With ωB97M-V//ωB97X-D3(BJ), we obtain for gaseous GeCl2(NEtMe) (name: dichloro(ethylmethylamido)germanium) a N 2p share of the extra electron's orbital in the relaxed anion of 66 %, a H 1s share of the extra electron's orbital in the relaxed anion of 11 %, a Cl 3p share of the extra electron's orbital in the relaxed anion of 7 %, a C 2p share of the extra electron's orbital in the relaxed anion of 6 %, a Ge 4p share of the extra electron's orbital in the relaxed anion of 6 % and a root-mean-square radius of the extra electron's orbital in the relaxed anion of 1.8 Å.